{"compound": "diamond-cubic Ge", "space_group": "Fd-3m", "system": "Bi on Ge's site next to Sn on Ge's site, at the measured lattice, charge +1, atom: Ge with 3 Ge at 2.43 to 2.44 Å and 1 Bi at 2.67 Å, 2.7 Å from the defect", "method": "r²SCAN", "QTAIM atomic charge of Ge in the ground state [e]": -0.01, "Ge Bader charge variation ΔQ with respect to the perfect lattice [e]": -0.01}